Calculated properties

ionization of [RuF(H₂O)₅]²⁺ in water to H⁺ and the conjugate base [RuF(OH)(H₂O)₄]⁺ by ωB97M-V/C-PCM//B3LYP-D4 with no outer waters and a literature proton hydration energy (remark: the same calculation in ωB97M-V/SMD missed its lab check) => acid dissociation constant (pKa) at 25 °C -7.7
the gas-phase dissociative electron attachment e⁻ + AcOH → CH2C(O)OH + H⁻, parent molecule: acetic acid by PBE0-D3(BJ)//ωB97X-D3(BJ) (remark: not checked against measurements) => 0 K thermochemical threshold energy 3.46 eV
gas-phase dissociation CH2Ph → Ph + CH2, parent molecule: benzyl radical by CCSD(T)//ωB97X-D3(BJ) (remark: not checked against measurements) => energy required to break the bond at T = 0 K 5.23 eV
gas-phase reaction Ir(acac)(CO)2 + H2 → IrH(CO)2 + Hacac, acac: acetylacetonato by transition-state theory on CCSD(T)//PBE0-D3(BJ) (remark: not checked against measurements; the saddle lies below the separated products; oxidative addition wasn't searched) => log10 of the pseudo-first-order rate constant in s⁻¹ at 100 Pa of co-reactant and 200 °C -10.3, log10 of the pseudo-first-order rate constant in s⁻¹ at 100 Pa of co-reactant and 300 °C -7.7, log10 of the pseudo-first-order rate constant in s⁻¹ at 100 Pa of co-reactant and 400 °C -5.9
isolated system of one neutral boron atom and one neutral tellurium atom, lowest potential curve found, separated-atom asymptote set to zero by scalar-relativistic ωB97M-V (remark: not checked against measurements) => pair interaction energy at an interatomic distance of 0.15 Å 8597.4 eV, pair interaction energy at an interatomic distance of 0.2 Å 5050.1 eV, pair interaction energy at an interatomic distance of 0.25 Å 3165.2 eV, pair interaction energy at an interatomic distance of 0.3 Å 2084.5 eV, pair interaction energy at an interatomic distance of 0.35 Å 1442.7 eV, pair interaction energy at an interatomic distance of 0.4 Å 1041.8 eV
gaseous CHBr3, name: tribromomethane by B2GP-PLYP-D3(BJ)//ωB97X-D3(BJ) => vertical ionization energy 10.21 eV
Si(001)-(2×1) surface terminated with hydrogen except at the reaction site, band of the rock of SiH2 bonded to two Si (one mode per cell) at the reacting site before the step Cl* + H* → HCl(g) (with one atom from each of two neighbouring top atoms that aren't dimerised (SiH-Cl and SiH-H); each site atom also has an outer H), 2.4 nm² supercell by rev-vdW-DF2 (remark: less sure, as it couples to atoms that were held) => harmonic frequency 372 cm-1
hydroxylated α-cristobalite SiO₂(101) with 4.9 single silanols per nm², reaction O-Mo(NMe2)3* → O-Mo(NMe2)(NMeCH2)* + HNMe2 (hydrogen transfer between ligands; following O-H* + Mo(NMe2)4 → O-Mo(NMe2)3* + HNMe2; the grafted Mo is bonded to one O of the surface), surface cell area 1.63 nm² by ωB97M-V//r2SCAN+rVV10 with a CCSD(T) cluster correction (remark: not checked against measurements; a spin crossing wasn't calculated) => forward activation energy 1.51 eV, reverse barrier from the adsorbed products 1.19 eV, energetic span δE, max(Ej − Ei) with state j after state i, desorption included 1.51 eV
(0001) surface of fluorinated α-Al₂O₃, 15.3 F atoms/nm², reaction Al(CF3COO)* + 2 F* → Al vacancy + AlF2(CF3COO)(g) at a top Al atom (originally bonded to 3 O and 3 F), surface unit cell of 1.37 nm² by HSE06-D3(BJ)//r2SCAN+rVV10 (remark: not checked against measurements) => etch product desorption energy 3.57 eV
Si2N2O [Cmc21], vacancy of N next to interstitial H, in its lowest form at each charge by HSE (remark: not checked against measurements) => relaxation volume of the defect with charge -2, electron chemical potential at the VBM 3.7 Å^3, Ω_rel for q = -2 with EF at the conduction-band minimum -14.8 Å^3, ∂E^f/∂ε_biax, (001) plane, tensile ε > 0, q = -2, EF = VBM 26 meV/%, linear coefficient of E_f(ε) for uniaxial stress in the [100] direction, ε > 0 in tension, charge state -2, εF at the VBM -121 meV/%
SiH2OC(CF3)(CHC(CF3)(O)) adsorbed on Rh(211) by rev-vdW-DF2 (remark: some starts fell apart, so it may be short-lived) => internal O-Si bond length of the adsorbate 1.81 Å, longest Si–H bond in the adsorbed species 1.81 Å, longest C–F bond in the adsorbed species 1.37 Å
(113) twin boundary of C54 TiSi₂ with an interstitial H atom, most stable interstitial site, one solute atom per 0.72 nm², with a the shortest axis and c the longest by r²SCAN (remark: not checked against measurements) => E_seg relative to a bulk TiSi₂ interstitial site (negative = bound) -0.60 eV
bare (111)-oriented Cu₂O surface, ordered monolayer of the thiol C6HF5S (R-SH → RS* + H*, R = pentafluorophenyl, H* on a surface anion), areal density 3.23 nm⁻², 2-molecule supercell by rev-vdW-DF2 (remark: not checked against measurements; a non-stoichiometric surface may be more stable; the molecules pull a cation off the surface, and may etch it) => reaction energy per molecule relative to the uncoated surface and gas-phase molecules (negative = favorable) -2.15 eV, area-normalised energy of reaction between the uncoated substrate and the vapour (negative when exothermic) -6.9 eV/nm²
substitutional Ti at the Ni site of the Σ5 (310)[001] symmetric tilt grain boundary in CsCl-type NiAl, one solute per 0.78 nm² of boundary area by GGA-PBEsol (remark: not checked against measurements) => ΔW_sep per solute atom (Rice-Wang), solute at the most stable site of either fracture surface, negative for embrittlement -0.05 eV
gas-phase reaction GaMe2(NEtMe) → GaMe2(NHMe) + C2H4 by transition-state theory on ωB97M(2)//PBE0-D3(BJ) (remark: not checked against measurements) => log10 k_uni (s⁻¹) in the high-pressure limit at 200 °C -18.6, log10 k_uni (s⁻¹) in the high-pressure limit at 300 °C -13.0, log10 k_uni (s⁻¹) in the high-pressure limit at 400 °C -9.0
pristine monoclinic HfO₂(1̄11), one impact of a neutral 50 eV Ar atom, incident along the normal, on a line that passes 0.80 Å from O 1.2 Å below the top and 1.59 Å from Hf 1.2 Å below the top, slab at 0 K by r²SCAN (remark: not checked against measurements; one trajectory, not a mean) => lasting energy change (of the relaxed slab holding the Ar and whatever left it, at rest, over the untouched slab and the free projectile) 5.31 eV